The etch step (*Ge)GeF3 → *GeF + GeF2(g) (GeF2 leaving; once the site has reacted with 2 HF) on Ge(110), with one H on each top Ge atom (1.36 nm² cell) was studied in r2SCAN+rVV10, where its Ge-F distance at the transition state (a bond that the reaction forms) equals 2.48 Å, its germanium–fluorine separation in the transition state for the bond that breaks equals 1.89 Å and its scissile Ge–Ge bond length in the transition-state geometry equals 2.98 Å.